Calculated properties

When cubic LiGaC$_{4}$N$_{4}$ (space group P$\bar{4}$3m) is calculated with DFT-PBEsol, the compression modulus is 25 GPa.
We ran DFT-r2SCAN on hexagonal MnNi$_{3}$ (space group P6$_{3}$/mmc) (remark: doubtful) and found that its compression modulus is 178 GPa.
When tetragonal HfZrCoSi$_{2}$ (space group I$\bar{4}$m2) is calculated with MACE-MPA-0 (machine-learned potential), the compression modulus is 160 GPa.
When orthorhombic CaAsF (space group Cmcm) is calculated with SevenNet-l3i5 (machine-learned potential) (remark: doubtful: it relaxed to a cell whose proportions differ from the given one's by over 8%), the compression modulus is 54 GPa.
When orthorhombic Zr$_{2}$Co$_{2}$Cu (space group Immm) is calculated with EAM (force field) (remark: doubtful: it relaxed to a cell whose proportions differ from the given one's by over 8%), the compression modulus is 139 GPa.
We ran DFT-r2SCAN on tetragonal HfPd$_{2}$ (space group I4/mmm) and found that its compression modulus is 174 GPa.
When ThCu2P2 (space group P-3m1) is calculated with MACE-MPA-0 (machine-learned potential), the compression modulus is 99 GPa.
When cubic MgSn$_{3}$N$_{4}$ (space group Pm$\bar{3}$m) is calculated with DFT-HSE06, the compression modulus is 174 GPa.
When orthorhombic Ti$_{4}$PtCu$_{3}$ (space group Pmm2) is calculated with PET-OMat-S (machine-learned potential), the compression modulus is 135 GPa.
When rhombohedral PdRu$_{6}$ (space group R$\bar{3}$m) is calculated with DFT-PBEsol, the compression modulus is 315 GPa.
We ran DFT-PBEsol on hexagonal LuAgO$_{2}$ (space group P6$_{3}$/mmc) and found that its compression modulus is 123 GPa.
We ran PET-OMat-S (machine-learned potential) on TaCu2 (space group Cmcm) and found that its compression modulus is 162 GPa.
When C (Fd-3m) is measured, the bulk modulus is 443 GPa (diamond, 298 K). When cubic diamond (carbon) is calculated with DFT-PBEsol, the compression modulus is 451 GPa.
When tetragonal IrMn$_{8}$ (space group I4/mmm) is calculated with SevenNet-l3i5 (machine-learned potential) (remark: not the ground state), the compression modulus is 334 GPa.
We ran DFT-PBEsol on orthorhombic BiSbTe (space group Pnma) (same cell size and shape as BiAsTe) and found that its compression modulus is 65 GPa.
When RbKS (space group Pnma) is calculated with PET-OMat-S+D3(BJ) (machine-learned potential), the compression modulus is 20 GPa.
We ran DFT-PBEsol on orthorhombic Pb$_{3}$SnS$_{4}$ (space group Cmmm) (same cell size and shape as Pb$_{3}$SnSe$_{4}$) and found that its compression modulus is 38 GPa.
We ran DFT-r2SCAN on trigonal ScTiGeN (space group P$\bar{3}$m1) and found that its compression modulus is 145 GPa.
We ran PET-OMat-S (machine-learned potential) on monoclinic Hf$_{8}$Ir$_{4}$As$_{3}$P (space group Cm) and found that its compression modulus is 147 GPa.
We ran PET-OMat-S (machine-learned potential) on monoclinic Pt$_{7}$Li$_{3}$ (space group C2/m) and found that its compression modulus is 162 GPa.
When Sc3FeN (space group Pm-3m) is calculated with PET-OMat-S (machine-learned potential), the compression modulus is 94 GPa.
When filled β-cristobalite-type CsTaN$_{2}$ is calculated with DFT-PBEsol, the compression modulus is 109 GPa.
We ran EAM (force field) on tetragonal W$_{2}$CoPt$_{4}$Cu (space group P4/mmm) and found that its compression modulus is 231 GPa.
When orthorhombic Pt$_{2}$Ni (space group Cmcm) (same cell size and shape as Ir$_{2}$Ni) is calculated with DFT-PBEsol, the compression modulus is 342 GPa.